Calculated properties

At the r2SCAN ΔSCF on r2SCAN+rVV10 geometries level, a surface Co atom (bonded to 9 Co, and to C and N of the adsorbate; level with the adsorbate-free surface's top heavy atom) beside the adsorbed product of the step aniline → NHPh* + H* (aniline dissociates at a bond to H) on bare Co(0001) (coverage 1.19 per nm²) (remark: its lab check passed, but had no case like this; its calibration, in a metal, may not carry over; the product may have lower forms; about the mean of a spin-split line) shows an E_B(Co 2p3/2) (E_F = 0, calibrated to one experimental line) of 778.35 eV.
At the transition-state theory on optB88-vdW//r2SCAN+rVV10 level, (cyclopentadienyl)tris(dimethylamido)hafnium adsorbed on a full inhibitor layer of benzaldehyde (bound by benzaldehyde → C7H5O* + ½ H2; 2.0 per nm²) on clean W(110) (1.48 nm² surface unit cell) (remark: not checked against measurements; with estimated vibrations) shows an Arrhenius activation energy of molecular desorption at 250 °C of 0.90 eV, a 150 °C rate constant for desorption as the intact molecule, as log10(k/s⁻¹) of 8.3, a 250 °C rate constant for desorption as the intact molecule, as log10(k/s⁻¹) of 10.4 and a 350 °C rate constant for desorption as the intact molecule, as log10(k/s⁻¹) of 11.8.
At the HSE06 on r2SCAN geometries level, a Zn atom (bonded to 5 O; 3.60 Å from the defect) at interstitial H (charge +1; as a hydroxyl; nearest metals Ga at 2.4 Å, In at 2.6 Å, In at 2.8 Å, Zn at 2.9 Å and Ga at 3.1 Å) in amorphous InGaZnO₄ generated with a cooling rate of 270 K/ps (remark: such values missed their lab check; a learned potential made the glass) shows a zinc-67 quadrupolar coupling C_Q of 28.3 MHz.
According to PBE0-D3(BJ)//ωB97X-D3(BJ), the gas-phase dissociative electron attachment e⁻ + SnHMe → SnH⁻ + CH3 (remark: not checked against measurements) has a minimum energy thermochemically required for the reaction at 0 K of 1.05 eV.
At the rev-vdW-DF2 level, SiH₂N(C(CH₃)(NCH₃))(CH₃) adsorbed on Si-terminated NiSi₂(111) (remark: this method missed its lab check) shows a formation energy w.r.t. CH₄(g) + NH₃(g) + SiH₄(g) + H₂(g) of 2.66 eV.
According to r2SCAN+rVV10//rev-vdW-DF2, the reaction Al(C2H5)(MeCp)* → Al(C2H5)* + (MeCp)* on Al/Sc-terminated Al3Sc(111) (remark: the same calculation in rev-vdW-DF2 missed its lab check) has a forward activation barrier from the adsorbed reactant of 0.03 eV.
According to r2SCAN meta-GGA, an In atom (bonded to 5 O; to 6 O without the defect; 2.36 Å from the defect) at an O vacancy holding one H (charge +1; as H on metal; the missing O was bonded to 3 In; nearest metals In at 2.1 Å, In at 2.3 Å, In at 2.4 Å, In at 2.9 Å and Zn at 3.2 Å) in amorphous mixed oxide of indium, gallium and zinc in the atomic proportions 10:1:1 (remark: not checked against measurements; a learned potential made the glass; without the cell's charged background, about 0.2 eV higher per unit of positive charge; with the core hole its sign may differ) has an In 1s binding energy shift in the initial-state approximation, relative to the In mean in the pristine film of 0.36 eV and an initial-state ΔBE(In 1s) vs. the same atom without the defect of 0.54 eV.
According to rev-vdW-DF2, splitting of CHOH* into co-products CH* and OH* on the (111) face of molybdenum (remark: this method missed its lab check) has a forward activation barrier from the adsorbed reactant of 0.25 eV.
According to ωB97M-V/SMD//B3LYP-D4, the splitting of the Ge–Ge bond of the SiGe model cluster GeH(GeH₃)(SiH₃)-GeH₃ in water with HF₂⁻ as the etching species (reactants plus 3 explicit H2O, etchant conc. 1 M, direct non-adduct route) (remark: this method missed its lab check) has a ΔE_elec of the reactant complex vs. separated reactants of -25.4 kJ/mol, an electronic energy of the transition state relative to the separated reactants (Ge-F forms, Ge-Ge breaks and H transfer) of 106.8 kJ/mol and an electronic energy of the product complex relative to the isolated reactants of -13.5 kJ/mol.
According to DD-PBE0, interstitial H in amorphous In-Zn oxide (In:Zn = 1:1) (remark: a learned potential made the glass; the activation energy is too high, to judge by measurements) has a standard deviation over samples of the long-range migration barrier from the deepest site, charge +1 of 0.13 eV.
At the r2SCAN+rVV10 level, a C atom (in C2H6, which has no bond to the surface; bonded to 3 H and C; one of 2 alike) of reacted AlMe3 (split into CH3Al (on F) and C2H6 (with no bond to the surface)) on fluorinated m-HfO₂(-111) at a coverage of 18.3 F atoms nm⁻² (coverage = 0.76/nm2) (remark: the surface is metastable, as it has a lower form; other products may be lower) shows a carbon–hydrogen bond length of 1.09 Å, a d(C–C) of 1.52 Å and a height above the topmost non-hydrogen atom of the adsorbate-free surface of 1.8 Å.
According to HSE06-D3(BJ)//r2SCAN+rVV10, the reaction N-H* + MoO2Br2 → N-MoO2Br* + HBr on a-Si₃N₄ with an areal density of 4.3 per nm² for NH₂ and 4.3 per nm² for NH (1.16 nm² surface unit cell) (remark: r2SCAN+rVV10 missed its lab check on barriers; its edge-sharing tetrahedra may be unusually reactive; one patch of a glass that a learned potential made; the slab has a lower form) has a transition-state energy relative to the adsorbed state of 0.52 eV and a transition-state energy relative to the separated reactants of -1.28 eV.